First-principles data

| Formula | Symmetry | Case | Functional | Remark | Result | lab value |
|---|---|---|---|---|---|---|
| LaY2Cu2Al7 | C2/m | Cu_i^{×} defect, relative to the pure elements, supercell of 36 atoms | DFT-r2SCAN | - | E_form 2.3 eV | - |
| ordered W0.5Mo0.5Ni | P4/mmm | vanadium substitutional on W, site fraction 1/8 | PET-OMat-S (machine-learned potential) | - | substitution energy -0.6 eV | - |
| V2TaMoS8 | Pmm2 | I_S defect (site 4 of 4), site fraction 1/16 | rVV10 | - | density of states within about 0.4 eV of the Fermi energy 0.513 states/eV per atom; spin polarization near the Fermi level -8.31 %; net μ_spin per cell 2.234 Bohr magnetons; highest spin magnetic moment among all atomic sites 0.690 Bohr magnetons | - |
| Heusler Rh2CuSn | Fm-3m | Pt_Rh defect, site fraction 1/16 | DFT-PBEsol | - | substitution energy -0.1 eV | - |
| (001) MnSbTe surface | P21/c | slab thickness = 5.9 Å | WC | - | work function φ 4.4 eV | - |
| (001) Sr2AgGe2 surface | C2/m | slab thickness = 9.8 Å | HISS | - | density of states within about 0.2 eV of the Fermi energy 0.523 states/eV per atom | - |
| (100) Lu2Cu2In surface | P4/mbm | slab thickness = 10.9 Å | r2SCAN+D3(BJ)-ATM | doubtful: it includes the strain energy of another functional's geometry | surface energy 1.7 J/m^2 | - |
| (11-20) HfNbWC3 surface | P3m1 | slab thickness = 4.7 Å | DFT-r2SCAN | - | nearest-neighbor distance averaged over all atoms 2.124 Å; z_max − z_min of the slab's atomic positions 3.204 Å; minimum nearest-neighbour distance 2.039 Å | - |
| CaCu4In | F-43m | Zr_Ca defect, site fraction 1/4 | DFT-PBEsol | - | density of states within about 0.4 eV of the Fermi energy 0.358 states/eV per atom | - |
| AgSnBi | R-3m | - | MACE-MPA-0 (machine-learned potential) | without LO-TO splitting | highest-frequency Γ mode without LO–TO splitting 140 1/cm | - |
| ScTl2BiS4 | P2/m | Cd substituting for Bi, 1 in 4 | DFT-HSE06 | doubtful: it includes the strain energy of another functional's geometry | substitution energy 0.5 eV | - |
| (101) Hf5Fe4Pd surface | P4/mmm | slab thickness = 6.0 Å | r2SCAN+rVV10 | - | density of states within about 0.2 eV of the Fermi energy 0.687 states/eV per atom | - |
| (11-20) YFeGe2 surface | R-3m | slab thickness = 8.0 Å | DFT-HSE06 | not the ground state | magnetic moment 0.7 μ_B/atom | - |
| Pd7Cu | Fm-3m | V_Pd^{×} defect (next to 2 Cu and 10 Pd), Pd-rich environment, 32 atoms per supercell | optB88-vdW | doubtful: it includes the strain energy of another functional's geometry | E_form 1.1 eV | - |
| (110) La2AuCu surface | Pmn21 | slab thickness = 7.9 Å | r2SCAN+rVV10 | - | density of states within about 0.2 eV of the Fermi energy 0.898 states/eV per atom | - |
| AuLi4 | I4/m | - | DFT-r2SCAN | - | average volume per atom 16 Å³/atom | - |
| SrMgAu2Zn2 | P-3m1 | - | PET-OMAD-S (machine-learned potential) | - | GH 27.05 GPa; aggregate Young's modulus Y (VRH) 70.96 GPa; single-crystal elastic constant C11 127.9 GPa; single-crystal elastic constant C12 68.46 GPa; single-crystal elastic constant C13 33.10 GPa; single-crystal elastic constant C33 75.68 GPa | - |
| FrCuO | Cmcm | - | DFT-HSE06 | - | theoretical largest gap near EF 2.071 eV; theoretical ε(lowest unoccupied) − ε(highest occupied) 2.071 eV | - |
| NaLa2C3O9F | P-6m2 | N substituting for O (3-fold site), 1 in 27 | DD-RSH-CAM | - | theoretical largest gap near EF 6.429 eV; theoretical ε(lowest unoccupied) − ε(highest occupied) 6.429 eV; net μ_spin per cell 1 Bohr magnetons; highest spin magnetic moment among all atomic sites 0.484 Bohr magnetons | - |
| AgCu2 | C2/m | Pt substituting for Ag (13-fold site), 1 in 12 | MACE-MPA-0 (machine-learned potential) | - | substitution energy -0.4 eV | - |
| (100) Rb4IrO4 surface | I4/m | slab thickness = 12.2 Å | DFT-HSE06 | not the ground state | highest spin magnetic moment among all atomic sites 1.443 Bohr magnetons | - |
| YScO3 | R3 | La_Sc defect (site 2 of 2), site fraction 1/8 | r2SCAN+rVV10 | - | theoretical largest gap near EF 4.788 eV; theoretical ε(lowest unoccupied) − ε(highest occupied) 4.788 eV | YScO3 (amorphous): band gap = 6.0 eV (film) |
| Ag2AsS3 | Imm2 | (010) surface, 11.4 Å film | DFT-r2SCAN | - | surface energy 0.2 J/m^2 | - |
| Ca2Cu3ZnGa4 | P-4m2 | Ca_Ga^{×} defect (site 2 of 3), simulation box of 30 atoms | DFT-HSE06 | - | density of states within about 0.4 eV of the Fermi energy 0.337 states/eV per atom | - |
| ordered GeS0.5Se0.5 | P3m1 | Sb_Se defect, site fraction 1/9 | DFT-HSE06 | - | density of states within about 0.4 eV of the Fermi energy 0.082 states/eV per atom | - |
| NbS2Br2 | C2/m | two-dimensional structure, 1L nanosheet | HSE06+D3 | - | IP 6.3 eV | - |
| HfSiO4 | I41md | - | DFT-PBEsol | - | formation energy -3.1 eV atom⁻¹ | HfSiO4 (hafnon (zircon structure), I41/amd): formation enthalpy = -2050.6 kJ/mol (298 K, drop solution calorimetry) |
| Fe3Ge | Fm-3m | Ag_Fe defect (next to 4 Fe and 4 Ge), 16.7% Ag substitution | DFT-r2SCAN | - | density of states within about 0.4 eV of the Fermi energy 0.522 states/eV per atom; spin polarization near the Fermi level -36.33 %; net μ_spin per cell 13.11 Bohr magnetons; highest spin magnetic moment among all atomic sites 2.869 Bohr magnetons | - |
| ordered PtNiGe0.5Si0.5 | P4mm | Pd_Ni defect, site fraction 1/8 | r2SCAN+rVV10 | - | density of states within about 0.4 eV of the Fermi energy 0.191 states/eV per atom | - |
| (100) Cd3Zn3S4Se2 surface | C2 | slab thickness = 12.1 Å | HSE12 | doubtful: it includes the strain energy of another functional's geometry | surface energy 0.4 J/m^2 | - |
| Cs2Zn2STe2 | C2/m | - | DFT-HSE06 | - | theoretical minimum direct energy gap 2.595 eV | - |
| Sr2MgRh4Ge3 | C222 | Bi substituting for Ge (4-fold site), 1 in 9 | DFT (LDA) | - | density of states within about 0.4 eV of the Fermi energy 0.457 states/eV per atom | - |